First-principles data

GFN1-xTB (tight binding) gives AsB5N2P2 in I-4m2 (under 2.5 GPa pressure) (remark: without LO-TO splitting) a highest phonon wavenumber at q = 0 (without LO–TO splitting) of 919 cm^-1. GGA-PBEsol gives ScSO in Cmce (remark: doubtful) a mean high-frequency relative permittivity of 8.641 and an isotropically averaged refractive index n(λ → ∞) of 2.939. LDA+U gives F6FeSn in R-3 a net spin moment of 0.51 μB/atom. vdW-DF-cx gives Cd5Mg2S7 in R3m (remark: doubtful: it includes the strain energy of another functional's geometry) a formation energy per atom of -0.96 eV atom⁻¹. r²SCAN+D3(BJ) predicts that CsH2P in Amm2 has a mean high-frequency relative permittivity of 3.622 and an isotropically averaged refractive index n(λ → ∞) of 1.903. GGA-PBEsol predicts that BKO2 in I-42d has a lowest optical phonon frequency at Γ (imaginary shown as negative) of 65.23 cm^-1. r²SCAN predicts that ZnO in P63mc has a computed Eg (direct) of 1.146 eV. In experiments on ZnO (wurtzite, P63mc), the band gap is 3.4 eV (300 K). r²SCAN0+SOC gives Ge2N2O in Cmc21 a computed Eg (direct) of 5.798 eV. optPBE-vdW gives Sb4Se3 in R-3m (under 1 GPa pressure) a lowest optical phonon frequency at Γ (imaginary shown as negative) of 31.01 cm^-1. MS2 gives Se6Sn2Ti in P-31m (remark: doubtful: it includes the strain energy of another functional's geometry) a formation energy per atom of -0.60 eV atom⁻¹. PBEsol+DMFT predicts that Cu2I4Mn in I-42m (at the lattice parameters of Cu2CoI4) has a maximum PM-phase persistent d-shell moment of 4.841 μB and a maximum instantaneous local moment of a d shell of 4.858 μB. GGA-PBEsol gives S4SeTeZn6 in P3m1 a lowest optical phonon frequency at Γ (imaginary shown as negative) of 31.56 cm^-1, a κl,avg (300 K) of 9.664 W m⁻¹ K⁻¹, a phonon thermal conductivity perpendicular to the c-axis at room temperature of 11.50 W m⁻¹ K⁻¹ and an average lattice thermal conductivity of the isotopically pure crystal at room temperature of 10.06 W m⁻¹ K⁻¹. PET-OMAD-S (machine-learned potential) predicts that Ca3MgO in Pm-3m (remark: without LO-TO splitting) has a highest phonon wavenumber at q = 0 (without LO–TO splitting) of 250 cm^-1. GGA-PBEsol gives Al3Ca3CuGe2 in P-62m a formation energy per atom of -0.51 eV atom⁻¹. r²SCAN gives Mn5Ni in P-62m a lowest optical phonon frequency at Γ (imaginary shown as negative) of 178.4 cm^-1. r²SCAN predicts that AgAlHfPd in F-43m (at the lattice parameters of HfPdAgIn) has an electron-phonon coupling constant λ of 0.707 and a 300 K electron mean free path of 3.577 nm. GGA-PBEsol gives CSc2 in Pnnm a formation energy per atom of -0.42 eV atom⁻¹. GGA-PBEsol predicts that Cu2Mg3NiY6 in Cmmm (biaxial ε∥ = +0.5%, (010) plane) has a V/N of 23.4 A^3/atom. PET-OMat-S (machine-learned potential) predicts that AuCu4Hf in F-43m (under 2 GPa pressure) (remark: without LO-TO splitting) has a highest phonon wavenumber at q = 0 (without LO–TO splitting) of 344 cm^-1. GGA-PBEsol predicts that Br6Cd2InNa in R3 has an electron effective mass of 0.68 m0. rVV10 gives MgPbSe2 in R3m a hole conductivity effective mass (directional harmonic mean) of 0.886 m0, a Voigt–Reuss–Hill shear modulus of 11.19 GPa, a Young's modulus (Voigt–Reuss–Hill average) of 30.47 GPa, a second-order elastic constant C11 of 54.93 GPa and a second-order elastic constant C12 of 29.55 GPa. GGA-PBEsol gives MgO6Sc2Si in R-3 a bulk modulus of 151 GPa. LDA gives In3GaSe2S2 in Cm (at 6 GPa) (remark: doubtful: the gap is so narrow that the bands may be crossed or inverted) a computed bandgap of 0.02 eV. GGA-PBEsol gives ordered PbSnTe0.5SSe0.5 in Cm a Voigt–Reuss–Hill shear modulus of 29.87 GPa, a Young's modulus (Voigt–Reuss–Hill average) of 75.68 GPa, a highest phonon frequency at q = 0 for the cell used in the calculation of 179.3 cm^-1, an alloy formation enthalpy from the Cm parent compounds Pb2Sn2S3Se and Pb2Sn2Te3Se of 12.04 meV atom⁻¹, a Poisson's ratio (Voigt–Reuss–Hill average) of 0.267 and a longitudinal sound speed in the polycrystalline material of 3.643 km/s.